Computed values

Task: estimate the the study of a defect (r2SCAN, against HSE06's band edges, with one trapped carrier's self-interaction removed) result for sodium replacing cadmium (Na_{Cd}) in ordered Mg₀.₅Cd₀.₅SiAs₂ in I4̄, No. 82.
Answer: formation energy of the defect with the Fermi level at mid-gap, under growth conditions that favour it 0.67 eV and ΔHf of the defect at EF = E_VBM + Eg/2 on its energetically preferred site, in its most favorable growth limit 0.67 eV

Task: estimate the r2SCAN+U result for calcium magnesium iron oxide (Ca₄MgFe₃O₈) in P4̄, No. 81.
Answer: ΔHf -2.50 eV atom⁻¹